Within RPBE//r2SCAN+rVV10, the etch step (*O)2(*S)SiF + HF(g) + NH3(g) → (*O)(*S)SiF2 + *OH + NH3(g) (HF breaking the Si-O back bond, with NH3 as the proton's relay; S in place of one of the site's O neighbours) on OH-terminated α-cristobalite SiO₂(101) (4.9 single silanols/nm²) (cell area 1.63 nm²) (remark: not checked against measurements; a proton is already shared or passed in the adsorbed state) is found to have a total co-adsorption energy of the two molecules in the initial state, negative for binding of -0.98 eV.